First-principles data

compound, symmetry, system, method, remark, average DOS within approximately ±0.4 eV of the Fermi level [states/eV per atom]
TaCo3, P63/mmc, "Ni substituting for Co, 1 in 18", HISS, "doubtful: the cells may be in different spin or electronic states, so their differences needn't come from the stated change", 0.351
Sr2MgAg, P4/mmm, "Zn substitutional on Mg (ZnMg), on 1 of 8 sublattice sites", DFT (PBEsol), -, 0.793